First-principles data

Calculations on Y2AgF7 (space group R-3m) with DFT (r2SCAN) yield an avg. on-site spring constant k of Ag of 46 N/m, an avg. on-site spring constant k of Y of 246 N/m and an avg. on-site spring constant k of F of 100 N/m.

With r2SCAN+rVV10, we obtain for Ba2Sr2BiSbO (space group I4mm) (at 300 K) a median group speed of heat-carrying modes in the direction of best heat conduction of 1.5 km/s and a median τ of heat-carrying phonons along the κ_max direction of 8.7 ps.